substitutional C on the O site plus added F near the a-SiO₂/a-InGaZnO₄ heterointerface (interface model 2), 2.0 angstroms inside the InGaZnO₄ (amorphous) from interface 1 by HSE06 (remark: one site in one model; a metastable level; the glass itself may hold the carrier; includes a wider rearrangement of the stack; this method missed its lab check) => transition level above valence band of amorphous InGaZnO4 (+2/+1) 1.99 eV
O interstitial near the amorphous Al₂O₃/amorphous InGaZnO₄ interface, 0.8 Å into the amorphous InGaZnO4 from interface 1, bonded to 1 O at charge +2, bonded to 1 Al + 1 Ga + 1 Zn at charge -2 by HSE06 (remark: one site in one model; a metastable level; this method missed its lab check) => transition level above valence band of amorphous InGaZnO4 (+1/0) 1.60 eV, transition level below conduction band of amorphous InGaZnO4 (+1/0) 1.02 eV, transition level above valence band of amorphous Al2O3 (+1/0) 1.21 eV, transition level below conduction band of amorphous Al2O3 (+1/0) 4.23 eV